Calculated properties

According to r2SCAN+SOC, an atomically thin sheet of trigonal PtTiSe2Te2 (space group P3m1) (2 layers) (remark: doubtful) has a work function of 5.07 eV. According to LDA, Sb at the Pt position in a sheet of platinum(IV) selenide (1 in 12) (remark: doubtful: it includes the strain energy of another functional's geometry) has a substitutional energy of 0.89 eV. At the PBEsol level, Al at the Ga position (site 1 of 3) in orthorhombic Ga5InAs6 (space group Pmm2) (1 in 10) shows a length of lattice vector a of 4.065 Å, a b lattice parameter of 12.22 Å, a c-axis length of 5.747 Å, an average nearest-neighbor distance at the 4-coordinate dopant site of 2.475 Å and a ΔV/V (per-atom volumes) of -0.011 %. At the PBE level, the (10-10) 3R-CuInO2 surface (3.9 Å film) shows a work function of 5.57 eV.